crystal  symmetry  method  reflectivity at 450 nm [%]  reflectivity at 550 nm [%]  reflectivity at 633 nm [%]  reflectivity at 650 nm [%]
IrRuSn2Sr  P4/nmm, no. 129  r2SCAN  50  58  61  60
As8AuPt3  R-3, no. 148  r2SCAN  53  53  52  52
AgAl2GaLa  Imm2, no. 44  r2SCAN  57  55  54  54
C3Hf8N2  C2/m, no. 12  r2SCAN  44  49  50  50
AuBiPd  Cmcm, no. 63  r2SCAN  63  66  66  65
Cu2InSc2  P4_2/mnm, no. 136  r2SCAN  52  52  53  54
Ca2Ir3PdSn4  P-4m2, no. 115  r2SCAN  46  54  62  64
CaLa2Sc  P4/mmm, no. 123  r2SCAN  57  59  63  62
Co4PdRh  F-43m, no. 216  r2SCAN  58  58  59  59
Bi2MgPt2Ti  I-42d, no. 122  r2SCAN  55  49  49  49
Ba4CuPd3  Pmm2, no. 25  r2SCAN  40  43  41  41
FeMo2Ta3  P4/mmm, no. 123  r2SCAN  53  57  55  55
AgAu4La5  P4/mmm, no. 123  r2SCAN  49  68  57  56
Ca2Pd3Ga4Al  P-4m2  r2SCAN  55  67  76  77
Hf3MgNi8  R3m, no. 160  r2SCAN  56  60  65  66
MgNi10P3  Fm-3m  r2SCAN  47  50  60  60